First-principles data

Within HSE12s, the (110) surface of W2IrPt (space group P4/mmm) (5.8 Å film) (remark: doubtful: it includes the strain energy of another functional's geometry) is found to have a surface formation energy of 3.6 J m-2.
the La₂O (110) surface (space group P4/mmm) (7.7 Å thick film) was studied in HSE (remark: doubtful: it includes the strain energy of another functional's geometry), where its surface formation energy equals 0.6 J m-2.
Within N12, the La₅P₄As (100) surface (space group Immm) (8.5 Å thick film) (remark: doubtful: it includes the strain energy of another functional's geometry) is found to have a surface formation energy of 1.1 J m-2.
Within SCAN+rVV10, the (110) surface of NbW4 (space group C2/m) (8.5 Å film) (remark: doubtful: it includes the strain energy of another functional's geometry) is found to have a surface formation energy of 3.9 J m-2.